Computed values

- trigonal Sn₃SSe₅ (P3m1): DFT-LDA (remark: doubtful: it includes the strain energy of another functional's geometry) heat of formation -0.39 eV/atom
- trigonal Sb₄NBr (P3m1), keeping the Sb₄NI lattice: DFT-LDA density of states N(E) averaged over approximately EF ± 0.4 eV 0.401 states/eV per atom
- orthorhombic FeCoB₂ (Pmc2₁), +1.6% strain applied along the [001] axis: GGA-PBE unit-cell parameter a 2.987 Å, b-axis length 3.934 Å, cell length c 5.376 Å, mass density 7.170 g/cm³, mean distance to the closest neighbouring atom 1.955 Å, minimum first-shell coordination distance d_min of Co 2.094 Å
- orthorhombic RuCo₃ (Cmmm): RPBE atomic volume 12.1 Å^3/atom
- orthorhombic MnFePtCo (Pmmm): GGA-PBEsol heat of formation -0.10 eV/atom
- CsAgO (Cmcm): MACE-MPA-0 (machine-learned potential) heat of formation -0.85 eV/atom
- tetragonal MgGeO₂ (P4mm): PBE+D3(BJ) mh* (harmonic average over directions) 1.245 m0
- Ga₆Te₃Se₂S, 2D sheet, +2% in-plane biaxial strain: HSE06@PBE (remark: doubtful) ionisation energy 6.03 eV
- ThPt2Si2 (I4/mmm), -3.6% biaxial strain in the (100) plane: LAK density of states N(E) averaged over approximately EF ± 0.2 eV 0.409 states/eV per atom
- orthorhombic HfZr₂TaSi₄ (Pmmm): PET-OMAD-S (machine-learned potential) heat of formation -0.52 eV/atom
- Be4I5Br3 (P1): r2SCAN+rVV10 electron effective mass m* 0.84 m0
- trigonal Ga₆PAs₅ (P3m1): PET-OMAD-S+D3(BJ) (machine-learned potential) heat of formation -0.28 eV/atom
- Ho2Gd3Sn3 (P63/mcm): PBE+U (remark: 4f levels left out) calculated E_CBM − E_VBM over the mesh k-points only (may exceed the true Eg, taken as 0 if below 0.1 eV) 0.00 eV
- monoclinic ordered In₀.₈₇₅Al₀.₁₂₅P₀.₇₅As₀.₂₅ (Pm): MACE-MPA-0+D3(BJ) (machine-learned potential) (remark: without LO-TO splitting) highest-frequency Γ mode without LO–TO splitting 411 1/cm
- monoclinic InSc₃Al₂N₆ (Cm): PET-MAD-S 1.6 (machine-learned potential) shear modulus (VRH average) 80.89 GPa, E_VRH 209.4 GPa, ν_VRH 0.295, polycrystalline longitudinal sound velocity 7.996 km/s, polycrystalline shear wave velocity 4.314 km/s, θD from elastic constants 620.3 K
- cubic ZnZrF₆ (Fm-3m): MACE-MPA-0 (machine-learned potential) atomic volume 17.2 Å^3/atom
- LiGaTe₂, 2D sheet, keeping the InGaTe₂ lattice: r²SCAN density of states N(E) averaged over approximately EF ± 0.2 eV 0.760 states/eV per atom
- tetragonal NaO₄I (I4₁/a), -1.2% strain applied along the [110] axis: DFT-LDA cell length c 11.39 Å, mass density 4.644 g/cm³, mean distance to the closest neighbouring atom 1.883 Å, minimum first-shell coordination distance d_min of I 1.781 Å, maximum distance from I to its first-shell neighbors 1.784 Å, average transverse strain 0.367 %; vs experimental value: unstrained NaO4I (scheelite type, I41/a): a = 5.32, c = 11.93 Å, density = 4.174 g/cm³ (single crystal, X-ray density, X-ray diffraction)
- tetragonal ordered Sr₀.₅Ca₀.₅HfO₃ (I-42m), -3.6% isotropic strain within the (001) plane: r²SCAN unit-cell parameter a 5.469 Å, cell length c 8.413 Å, mass density 7.663 g/cm³, mean distance to the closest neighbouring atom 2.135 Å, minimum first-shell coordination distance d_min of Hf 2.023 Å, maximum distance from Hf to its first-shell neighbors 2.103 Å
- orthorhombic ordered SrAgSi₀.₅Ge₀.₅ (Pmm2): PET-OMat-S (machine-learned potential) (remark: doubtful: it relaxed to a cell whose proportions differ from the given one's by over 8%) heat of formation -0.38 eV/atom
- tetragonal Pb₄P (I4/mmm): GGA-PBE heat of formation 0.10 eV/atom
- monoclinic CoAu₂Ag (C2/m), -0.8% strain applied along the [100] axis: PET-OMat-S (machine-learned potential) atomic volume 16.4 Å^3/atom
- rammelsbergite (NiAs2) (Pnnm): GGA-PBE density of states N(E) averaged over approximately EF ± 0.2 eV 0.426 states/eV per atom
- tetragonal Ba₃ZrHf₂O₉ (P4/mmm), +1% isotropic strain within the (001) plane: GGA-PBEsol electron effective mass m* 0.51 m0